r²SCAN+rVV10 gives the point defect Sb_{Si} in wurtzite-stannite MgCu2SiSe4 (1 of 4 replaced) a total magnetic moment per cell of 1 Bohr magnetons and a largest local magnetic moment (spin contribution) of 0.118 Bohr magnetons. GGA-PBEsol gives SrMg4AgZn2 (R-3m, No. 166) a bulk modulus B of 37 GPa. r2SCAN meta-GGA predicts that Ni substituting for Li (next to 4 Li and 4 Si) in Li2MgSi (F-43m) (1 in 32) has a ⟨d⟩ from the doped site to its 8 NNs of 2.508 angstrom and a volume change per atom of 0.069 %. HSE06 hybrid DFT gives the point defect S_{O} in LuScO2 (R-3m, No. 166) (dopant: S, 12.5%) a computed largest eigenvalue gap in the neighborhood of the Fermi level of 0.460 eV. HSE06 hybrid DFT predicts that a (110)-oriented MgLa2O4 surface (Cmce, No. 64) (t_film = 10.0 Å) has a computed smallest valence-to-conduction band gap at the same k-point of 4.412 eV. DFT-LDA predicts that KInW2O8 (potassium indium tungstate) (P-3m1, No. 164) has a computed largest eigenvalue gap in the neighborhood of the Fermi level of 4.518 eV and a computed energy gap between occupied and unoccupied states of 4.518 eV. HSE06 hybrid DFT gives the point defect Li_{Mg} (4-fold site) in Mg2Ge (magnesium germanide) (P31m, No. 157) (1 of 18 replaced) a substitution energy E_sub of -0.19 eV. vdW-DF-cx predicts that B11 TiAg (P4/nmm) has a density of states N(E) averaged over approximately EF ± 0.4 eV of 0.604 states/eV per atom. HSE06+D3(BJ) predicts that Hf substituting for Sb in Sb2Se2Te (R-3m) (1 in 14) has a computed largest eigenvalue gap in the neighborhood of the Fermi level of 0.946 eV and a computed energy gap between occupied and unoccupied states of 0.000 eV. GGA-PBEsol gives the (110) surface of Nb8Au (I4/mmm) (13.7 Å film) a WF of 4.65 eV. HSE06 hybrid DFT predicts that the point defect Ge_{In} in a sheet of InS (indium monosulfide) (1 of 18 replaced) has a computed largest eigenvalue gap in the neighborhood of the Fermi level of 1.685 eV and a largest local magnetic moment (spin contribution) of 0.119 Bohr magnetons. GGA-PBEsol predicts that In4HgTe3 (P2/c) has a computed bandgap energy of 0.00 eV. BEEF-vdW gives the point defect P_{Se} (site 3 of 4) in TaMo3S4Se4 (P1, No. 1) (1 of 8 replaced) (remark: doubtful: it includes the strain energy of another functional's geometry) a substitution energy E_sub of 1.23 eV. r2SCAN meta-GGA predicts that Ag6Ga4Al2Se5S7 (P1, No. 1) has a formation energy from the elements of -0.67 eV/atom. HSE06 hybrid DFT gives the point defect Ca_{Ba} (9-fold site) in Ba4Zr3O10 (I4/mmm, No. 139) (1 of 8 replaced) a computed largest eigenvalue gap in the neighborhood of the Fermi level of 4.717 eV and a computed energy gap between occupied and unoccupied states of 4.717 eV. PET-OMat-S (machine-learned potential) gives TaV3Ir2Co4 (Amm2) a polycrystalline transverse sound velocity of 2.632 km/s and a Debye temperature (elastic) of 375.7 K. rSCAN gives the point defect Rb_{Cs} (site 1 of 2) in Cs3ReO4 (I-42m, No. 121) (1 of 12 replaced) (remark: doubtful: it includes the strain energy of another functional's geometry) a substitution energy E_sub of 0.10 eV. DFT-LDA gives the point defect Sb_{Nb} (site 1 of 2) in Nb3S4 (P-3m1, No. 164) (1 of 12 replaced) a density of states N(E) averaged over approximately EF ± 0.4 eV of 0.387 states/eV per atom. HSE06 hybrid DFT gives a (110)-oriented NiCu4 surface (I4/m, No. 87) (t_film = 11.9 Å) a WF of 4.25 eV. HSE12s gives the (101) surface of Pt2Pd3Cu (P4/mmm) (10.7 Å film) a WF of 4.92 eV. MS0 predicts that a (010)-oriented Sc3InGaN5 surface (Imm2, No. 44) (t_film = 6.8 Å) has a CBM depth below vacuum of 2.72 eV. TASK predicts that the neutral point defect V_{K} in KNa2AsI6 (R3, No. 146) (simulation box of 40 atoms) has a total magnetic moment per cell of 1 Bohr magnetons and a largest local magnetic moment (spin contribution) of 0.057 Bohr magnetons. HSE06 hybrid DFT gives the neutral point defect V_{Se} (next to 2 Ge and 1 Pd) in a sheet of PdGeSe4 (simulation box of 36 atoms) a computed energy gap between occupied and unoccupied states of 0.639 eV. GGA-PBEsol gives CaCu2Zn3 (P6/mmm, No. 191) a density of states N(E) averaged over approximately EF ± 0.4 eV of 0.439 states/eV per atom.